m-HfO₂, hafnium-site yttrium complexed with hafnium-site tungsten, charge 0, spin 1/2, about C1 symmetry, nucleus: W with 7 O at 1.92 to 2.22 Å, part of the defect and with the most spin
functional: PBEsol on HSE06 geometries
remark: transition-metal guests' couplings missed their lab check; much of the isotropic part may be the PAW potential's error; the PAW potential made test molecules' isotropic parts too large; the orbital term is left out, and may be large; the isotropic part lacks core polarization
isotropic hyperfine parameter a for ¹⁸³W: -111 MHz